First-principles data

B_Si substitutional defect at the (111) twin boundary in MnP-type NiSi, 1 solute atom per 1.14 nm² by GGA-PBEsol (remark: not checked against measurements) → min E_seg vs. substitutional solute in bulk NiSi (E_seg < 0: segregation favored) -0.56 eV